{"compound": "orthorhombic (Pca2_1) Hf₀.₅Zr₀.₅O₂(001) ferroelectric capacitor with Nb(110) electrodes at zero bias", "system": "8 cation planes thick, ordered alloy, bcc Nb strained to fit the film, abrupt single-domain model, polarization counted from cubic fluorite, at the interface that the polarization points toward", "method": "r2SCAN+rVV10", "remark": "not checked against measurements; the film reconstructed here", "number of contacts per unit area between film Hf and electrode Nb atoms [per nm²]": 15.1, "min. contact length (film Hf to electrode Nb) [Å]": 2.97, "average Hf(film)–Nb(electrode) bond length [Å]": 3.40}